DFT results

- Hf3B4C [P63/mmc]: r2SCAN bulk modulus 250 GPa
- NaAlO₂ (sodium aluminum dioxide) [P6₃/mmc]: r2SCAN bulk modulus 149 GPa
- Th₈C [Fm-3m]: r²SCAN+rVV10 bulk modulus 52 GPa
- Cu₃BrCl₂ [P3m1]: r²SCAN+rVV10 bulk modulus 58 GPa
- CeNiBN [P4/nmm]: r2SCAN bulk modulus 165 GPa
- K₃NaPt₂C₄ [P6₃mc]: r2SCAN bulk modulus 46 GPa
- skutterudite-type nickel triphosphide: r2SCAN bulk modulus 127 GPa
- LaNi₂Be₃ [P6/mmm]: r2SCAN bulk modulus 110 GPa
- ThCoIrSi₂ [P4/nmm], without spin polarization: r2SCAN bulk modulus 180 GPa
- Y₅Sn₃ [P6₃/mcm]: r2SCAN bulk modulus 66 GPa
- LaCuO3 [R-3c]: r2SCAN bulk modulus 175 GPa
- Os₂TaGa [Fm-3m]: r2SCAN bulk modulus 292 GPa
- Li₆BeSiN₄ [I-4]: r2SCAN bulk modulus 120 GPa
- HgHfF₆ [R-3]: r²SCAN+rVV10 bulk modulus 26 GPa
- YZr₂CuGa₂ [Cmcm]: r2SCAN bulk modulus 96 GPa
- Tl₂CdI₂Cl₂ [I4/mmm]: r2SCAN bulk modulus 23 GPa